Calculated properties

When a (100)-oriented surface of AlPtLaSi₂ in I4mm, no. 107 (8.7 Å film) is calculated with HSE, the work function is 4.08 eV. We ran GGA-PBEsol on MnNiCu2 in I4/mmm and found that its volume is 11.4 Å³ per atom. When a (001)-oriented surface of GaHg₂CsSe₄ in I222, no. 23 (4.6 Å film) is calculated with HSE, the computed band gap is 3.13 eV. When Pd2B in Pnnm is calculated with GGA-PBEsol, the density of states within about 0.2 eV of the Fermi level is 0.274 states/eV per atom. When a (001)-oriented surface of Cu₆PdPt₅ in P2/m, no. 10 (19.5 Å film) is calculated with r²SCAN+D3(BJ)-ATM, the surface energy is 1.83 J/m². We ran HSE12 on BiSF in P3m1, no. 156 and found that its computed band gap is 2.36 eV. When a Hf dopant on a Zr site (Hf_Zr) in Zn₉Zr₂Y in C2/m, no. 12 (1 in 6) is calculated with r²SCAN, the lattice constant a is 9.092 Å, the lattice constant b is 5.246 Å, the lattice constant c is 8.827 Å, the mean distance from the doped site to its 16 nearest neighbours is 3.089 Å and the change in volume per atom is -0.240 %. We ran r²SCAN on Hf substituting for Ti in TiMo2 in I4/mmm (1 in 9) and found that its substitution energy is 0.26 eV. When Al substituting for Ge in SnGeO3 in P21/c (1 in 8) is calculated with rVV10 (remark: doubtful: the moment doesn't fit the electron count, so bands are partly filled on this k-mesh), the net spin moment of the cell is 0.667 μB and the largest spin moment on one atom is 0.069 μB. When a (100)-oriented surface of Co₂SrGeN in Cmcm, no. 63 (7.8 Å film) is calculated with r²SCAN, the work function is 3.64 eV. We ran r²SCAN on a Nb dopant on a Ge site (Nb_Ge) (6-fold site) in titanite-type CaGe₂O₅ in C2/c, no. 15 (1 in 8) and found that its net spin moment of the cell is 1 μB and its largest spin moment on one atom is 0.518 μB. We ran BEEF-vdW on a (112̄0)-oriented surface of TiZr₂N in P6₃/mmc, no. 194 (7.9 Å film) (remark: doubtful: it includes the strain energy of another functional's geometry) and found that its surface energy is 1.92 J/m². When Mg₆Hg₄S₂TeSe₇ in Pm, no. 6 is calculated with HSE (remark: doubtful: it includes the strain energy of another functional's geometry), the energy of mixing from Hg2Mg3SSe4 and Hg2Mg3STe4 in the R3m structure is -14.06 meV/atom. We ran AM05 on the (100) surface of LaTi2Rh2 in I4/mmm (4.3 Å film) and found that its work function is 2.87 eV. When a (112̄0)-oriented surface of ZnHgCdTe₃ in P3m1, no. 156 (6.7 Å film) is calculated with DFT-LDA, the ionization potential is 5.32 eV. We ran HSE on Cd₂Be₃MgSe₆ in P1, no. 1 and found that its energy of mixing from Be2CdSe3 and Mg2CdSe3 in the Cc structure is 22.20 meV/atom. When a (110)-oriented surface of FeWV₂ in Fm3̄m, no. 225 (6.2 Å film) is calculated with r²SCAN (remark: doubtful), the mean distance to the nearest neighbour is 2.550 Å, the distance between the film's outermost nuclei is 4.266 Å and the shortest distance between two atoms is 2.529 Å. We ran r²SCAN+SOC on a Bi dopant on a Sn site (Bi_Sn) (site 1 of 3) in Sn₂PtLa in P2₁/m, no. 11 (1 in 16) and found that its density of states within about 0.4 eV of the Fermi level is 0.338 states/eV per atom. We ran HISS+SOC on WCr5 in P-1 and found that its density of states within about 0.4 eV of the Fermi level is 0.366 states/eV per atom. We ran r²SCAN+SOC on Al₃AuPt₂Zr₃ in P31m, no. 157 and found that its density of states within about 0.4 eV of the Fermi level is 0.479 states/eV per atom. When Bi₃Ba₂Li₈Sb in Pm, no. 6 is calculated with HSE, the computed band gap is 0.86 eV. We ran MACE-MPA-0 (machine-learned potential) on Ag₆RbCsTeS₃ in Cm, no. 8 and found that its volume is 33.5 Å³ per atom. When a neutral vacant Ta site (Vac_Ta) in Mo₇Ta in P4/mmm, no. 123 (32-atom cell, Ta-rich) is calculated with r²SCAN, the formation energy is 4.06 eV. When a nanosheet of CoSbS₃ in C2/m, no. 12 (2 layers) is calculated with rev-vdW-DF2, the electron affinity is 5.20 eV.